CsCl-type CsAu (Pm-3m), +1.2% uniaxial strain along [001]
functional: r²SCAN+D3(BJ)
calculated band gap: 1.26 eV
experimental value: unstrained CsAu (Pm-3m): optical gap 2.5 eV (strong excitonic absorption threshold, weaker absorption at lower energies, optical absorption)